{"compound": "Pd2Ag5F12", "space_group": "#2", "method": "DFT-r2SCAN", "distance to the next valence band of its spin [eV]": 0.07}
{"compound": "CrTbTeO6", "space_group": "#163", "method": "r2SCAN+U", "distance to the next valence band of its spin [eV]": 0.00}